Computed values

We ran MACE-MPA-0 (machine-learned potential) on orthorhombic Ba4BiAsO8 [#65] (+1.5% uniaxial strain along [100]) and found that its wavenumber of the lowest-lying optical phonon at the Brillouin zone centre (negative if imaginary) is -53.92 1/cm.

When SnGeO4 [Pmmm] is calculated with r2SCAN, the formation energy from the elements is -1.75 eV per atom.

When rhombohedral Ca2PtCu3 [#166] is calculated with HSE06, the cell volume per atom is 17.9 Å^3/atom.

We ran PBEsol on monoclinic GeSi3 [#12] and found that its formation energy from the elements is 0.01 eV per atom.

We ran HSE06 on cubic Ir7Sn [#225] and found that its cell volume per atom is 14.6 Å^3/atom.

We ran PBEsol+D3(BJ) on orthorhombic MgHg2Pb2S5 [#44] and found that its cell volume per atom is 27.8 Å^3/atom.

When orthorhombic W2AuPd3 [#25] (+1.6% uniaxial strain along [001]) is calculated with MS-PBEl, the near-Fermi-level density of states (DOS, window half-width ≈ 0.2 eV) is 0.503 states/eV per atom, the E_strained − E_unstrained is 3.863 meV per atom and the axial stress under uniaxial loading (tensile positive) is 5.154 GPa.

When trigonal Hg4SiGe3Te4 [#156] (-0.75% biaxial strain in the (0001) plane) is calculated with LDA, the cell volume per atom is 24.6 Å^3/atom.

We ran rev-vdW-DF2 on orthorhombic Ca2Rh3Pt2B4 [#69] and found that its near-Fermi-level density of states (DOS, window half-width ≈ 0.4 eV) is 0.315 states/eV per atom.

When trigonal InGaTe [#156] is calculated with PBEsol, the wavenumber of the lowest-lying optical phonon at the Brillouin zone centre (negative if imaginary) is 74.26 1/cm.

We ran TM on orthorhombic InGa2Al [#47] (remark: doubtful: it includes the strain energy of another functional's geometry) and found that its formation energy from the elements is 0.05 eV per atom.

We ran HSE06 on tetragonal ZrTaNbRu3 [#99] and found that its near-Fermi-level density of states (DOS, window half-width ≈ 0.2 eV) is 0.752 states/eV per atom.

We ran r2SCAN on tetragonal HfTiAu2 [#99] (-0.75% biaxial strain in the (001) plane) and found that its ε_⊥ (normal to the (001) plane) is 0.871 %.

We ran HSE06+D3(BJ) on monoclinic SnPtS2Te2 [#10] (-1.2% uniaxial strain along [100]) (remark: without LO-TO splitting) and found that its ω_max(Γ) is 326 1/cm.

We ran TPSSh on HgF2 [Fm-3m] and found that its calculated band gap is 2.13 eV.

We ran r2SCAN on trigonal AlBNP [#156] and found that its cell volume per atom is 11.4 Å^3/atom.

We ran PBEsol on tetragonal Co2PtNiAl2 [#99] and found that its polycrystalline transverse sound velocity is 3.078 km s⁻¹ and its Debye temperature from elastic constants is 449.0 K.

When cubic Ti2C is calculated with rMS-RPBEl (remark: doubtful: it includes the strain energy of another functional's geometry), the formation energy from the elements is -0.69 eV per atom.

When Cd4S2SeTe [P-4m2] is calculated with HSE06, the formation energy from the elements is -0.71 eV per atom.

When tetragonal BaNiRhP2 [#119] is calculated with PBEsol (remark: without LO-TO splitting), the ω_max(Γ) is 366 1/cm.

When tetragonal Ti2Mo2Ru [#139] is calculated with LDA, the near-Fermi-level density of states (DOS, window half-width ≈ 0.2 eV) is 0.480 states/eV per atom.

We ran LDA on trigonal GaAl2P3 [#157] and found that its calculated band gap is 1.54 eV.

When tetragonal Ti2CoAl8 [#123] is calculated with PBEsol, the wavenumber of the lowest-lying optical phonon at the Brillouin zone centre (negative if imaginary) is 138.7 1/cm, the phonon-limited basal-plane resistivity at room temperature is 14.81 μΩ-cm, the phonon resistivity ρ_ph parallel to c at room temperature is 33.42 μΩ-cm, the electron-phonon interaction constant lambda is 0.309 and the conduction-electron mean free path at room temperature is 9.982 nm.

We ran r2SCAN on Sr3As2P [P-62m] and found that its crystal density is 4.084 g/cm³, its mean distance to the closest neighbouring atom is 2.792 Å, its lattice parameter a is 8.218 Å, its lattice parameter c is 6.169 Å and its mean bond length at the Sr site for 6-fold coordination is 3.166 Å.